Simulation summary

Compound & Space group & System & Functional & Remark & Result \\
\hline
cubic Si & Fd$\bar{3}$m & interstitial nickel at an extrinsic stacking fault (ESF) on the (111) plane, charge 0 & r²SCAN (VASP) & - & q$_{Bader}$(Ni) at the lowest-energy site in or beside the fault -0.3 e; d$_{min}$(Ni–Si) at the lowest-energy site in or beside the fault 2.216 Å; Bader charge of Ni far from the fault -0.3 e; d$_{min}$(Ni–Si) far from the fault 2.290 Å; relaxation volume far from the fault 4.2 Å^3 \\
amorphous mixed oxide of indium, gallium and zinc in the atomic proportions 10:1:1 & - & In atom (bonded to 4 O and 1 H; to 5 O without the defect; 1.98 Å from the defect) at an O vacancy holding one H (charge -1; as H on metal; the missing O was bonded to 3 In; nearest metals In at 2.1 Å, In at 2.2 Å, In at 2.3 Å, In at 2.6 Å and In at 3.6 Å) & HSE06 on r²SCAN geometries & such values missed their lab check, which had only other elements; a learned potential made the glass; it may ionize in a larger cell; metals trap two of the electrons, and in HSE06 such forms are almost never as stable as charge +1 & nuclear quadrupole interaction constant C_Q(¹¹⁵In) 253 MHz \\
amorphous In-Ga-O with In:Ga = 3:1 & - & O atom (bonded to 3 In; 2.83 Å from the defect) at an O vacancy holding one H (charge +1; as H on metal; the missing O was bonded to 3 In and 1 Ga; nearest metals Ga at 1.7 Å, In at 2.2 Å, In at 2.5 Å, Ga at 3.3 Å and In at 3.4 Å) & r²SCAN & such values missed their lab check; a learned potential made the glass & nuclear quadrupole coupling constant C_Q of ¹⁷O 5.88 MHz; asymmetry parameter of the nuclear quadrupole interaction 0.35 \\
gaseous CrOBr3 & - & name: tribromooxochromium & r²SCAN-D4//ωB97X-D3(BJ) & not checked against measurements; the double hybrid and the other functionals disagree; a ground state's spin is unsure & ionization energy (adiabatic) 9.13 eV \\
amorphous mixed oxide of indium, gallium and zinc in the atomic proportions 2:1:1 & - & Zn atom (bonded to 4 O; 2.87 Å from the defect) at an O vacancy (charge +2; the missing O was bonded to 3 In and 1 Zn; nearest metals In at 2.2 Å, In at 2.2 Å, In at 2.4 Å, Zn at 2.9 Å and In at 3.6 Å) & r²SCAN & such values missed their lab check; a learned potential made the glass; includes a lasting rearrangement of the glass & ⁶⁷Zn quadrupolar coupling constant C_Q -32.2 MHz; asymmetry parameter of the nuclear quadrupole interaction 0.42 \\
amorphous SiO$_{2}$ surface bearing 4.1 OH groups per nm² & - & reaction O-[C3H9Si]* + Ru(EtCp)(dmpd) → O-Ru(EtCp)* + [C3H9Si]dmpd (Ru(EtCp)(dmpd) = (2,4-dimethylpentadienyl)(ethylcyclopentadienyl)ruthenium) at a full inhibitor layer of (dimethylamino)trimethylsilane (bound by SiMe3(NMe2) + H* → SiC3H9* + C2H7N; 2.8 per nm²), 1.45 nm² cell, gas at 10 Pa & transition-state theory on ωB97M-V//r²SCAN+rVV10 & not checked against measurements; from a constrained structure, not a true saddle; one patch of a glass that a learned potential made; the slab has a lower form; with estimated vibrations & log10 k$_{fwd}$ (k$_{fwd}$ in s⁻¹, adsorbed reactant) at 250 °C -25.5 \\
low-density amorphous InGaZnO$_{4}$ (4.75 g/cm³) & - & In atom (neighbours O at 2.10, 2.15, 2.15, 2.18 and 2.19 Å; nearest metal Zn at 2.92 Å; 4.38 Å from the defect) at an O vacancy (charge +1; the missing O was bonded to 3 In; nearest metals In at 1.8 Å, In at 2.0 Å, In at 2.2 Å, Zn at 3.2 Å and Zn at 3.4 Å) & HSE06 on r²SCAN geometries & not checked against measurements; a learned potential made the glass; this method's Ga and In couplings were 30 to 70% too small in two measured radicals; the isotropic part lacks core polarization; this form is never the stable one in HSE06 & A$_{iso}$(¹¹⁵In) 101 MHz; smallest-magnitude principal value of the ¹¹⁵In hyperfine tensor 100 MHz; intermediate-magnitude principal value of the ¹¹⁵In hyperfine tensor 100 MHz; ¹¹⁵In HFCC (largest-magnitude principal component) 102 MHz \\
orthorhombic TiSi$_{2}$ & Fddd & vanadium on the Si site, with a the shortest axis and c the longest & r²SCAN & - & ΔV$_{rel}$, 192-site supercell 3.1 Å^3; shortest defect–Ti distance 2.56 Å; off-centre displacement of the V defect atom from its site 0.23 Å; net atomic charge of the V defect atom from Bader analysis 0.52 e \\